First-principles data

Ba2 Cl2 F1 H1 (P4̄m2, no. 115) by TPSS → E_form -2.5 eV atom⁻¹
Al1 Ga3 P3 Sb1 (P3m1, no. 156) by PET-MAD-S 1.6 (machine-learned potential) → E_form -0.4 eV atom⁻¹
Al4 As3 B1 Sb2 (R3m, no. 160) by r2SCAN → E_form -0.2 eV atom⁻¹
Ag1 Cs1 Mg1 Te2 (Cmme, no. 67) by r2SCAN+D3(BJ) → E_form -0.9 eV atom⁻¹
InGaS2 (I4/mcm) by HSE06 → E_form -0.7 eV atom⁻¹
Ag1 Cu2 Sr1 (R3̄m, no. 166) by r2SCAN → E_form -0.1 eV atom⁻¹
Ge2 S3 Sn2 Te1 (Amm2, no. 38) by rVV10 → E_form -0.3 eV atom⁻¹
Mg1 S2 Te2 Zn3 (R3m, no. 160) by LDA → E_form -0.6 eV atom⁻¹